Calculated properties

Fe2B (I4/mcm), (101) surface, 6.4 Å film | DFT (LDA) | density of states within about 0.2 eV of the Fermi level 0.790 states/eV per atom | spin polarisation near the Fermi level -34.50 % | largest spin moment on one atom 2.671 μB
ZrHf (P-6m2), neutral V<sub>Zr</sub> center, supercell of 36 atoms, under zirconium-rich conditions | PET-OMat-S (machine-learned potential) | formation energy 2.35 eV
Hg<sub>3</sub>CdZn<sub>2</sub>S<sub>3</sub>Te<sub>3</sub> (Cm) | DFT-r2SCAN | highest zone-centre vibration of the computed cell 292.2 cm⁻¹ | energy of mixing from CdHgSTe and ZnHgSTe in the R3m structure -0.365 meV/atom
bct In, Mg<sub>In</sub> center, substituted fraction x = 1/27 | DFT-r2SCAN | mean distance from the doped site to its 12 nearest neighbours 3.299 Å | change in volume per atom -0.818 %
SnTiNa<sub>4</sub>O<sub>6</sub> (C2) | WC (remark: doubtful: it includes the strain energy of another functional's geometry) | energy of mixing from Na2TiO3 and Na2SnO3 in the C2/c structure 25.69 meV/atom
α-cristobalite SiO<sub>2</sub> (P4<sub>1</sub>2<sub>1</sub>2), neutral V<sub>Si</sub> center, supercell of 24 atoms, under oxygen-rich conditions | revPBE (remark: doubtful: it includes the strain energy of another functional's geometry) | formation energy 7.28 eV
xenotime-type ScAsO<sub>4</sub> | DFT-r2SCAN | density 4.371 g/cm³ | mean distance to the nearest neighbour 1.769 Å | lattice constant a 6.744 Å | lattice constant c 6.144 Å | mean distance from As to its 4 nearest neighbours 1.693 Å; vs lab value: a = 6.71, c = 6.113 Å (zircon)
LaYSi<sub>2</sub>O<sub>7</sub> (C2) | MACE-MPA-0 (machine-learned potential) | formation energy -3.38 eV per atom
AlY<sub>2</sub>ScO<sub>6</sub> (P-6m2) | MACE-MPA-0 (machine-learned potential) | volume 13.0 Å³ per atom
NaI (Fm-3m) | DFT-PBEsol | lattice constant a 6.406 Å; vs lab value: a = 6.473 Å (fcc, 298 K)
K2PtCl6-type TiRb<sub>2</sub>Cl<sub>6</sub>, (111) surface, thickness t = 17.7 Å | DFT (LDA) | electron affinity 4.78 eV
NiCo<sub>2</sub>Fe<sub>2</sub> (C2/m), (001) surface, thickness t = 16.4 Å | vdW-DF-C09 | work function 3.96 eV
Si<sub>3</sub>As<sub>3</sub>N (P6<sub>3</sub>/m) | DFT-r2SCAN | lattice constant a 9.255 Å | lattice constant c 3.830 Å | density 3.776 g/cm³ | mean distance to the nearest neighbour 2.010 Å | shortest distance between two atoms 1.748 Å
WVSi<sub>4</sub> (Cmmm) | optB88-vdW (remark: doubtful: it includes the strain energy of another functional's geometry) | formation energy -0.19 eV per atom
IrRuO<sub>4</sub> (P-42<sub>1</sub>m), neutral V<sub>O</sub> center (next to 1 Ir and 2 Ru), simulation box of 24 atoms | DFT-PBEsol | density of states within about 0.4 eV of the Fermi level 0.563 states/eV per atom
Al<sub>4</sub>GaP<sub>3</sub>As<sub>2</sub> (Imm2) | DFT-PBE | theoretical smallest direct gap 1.467 eV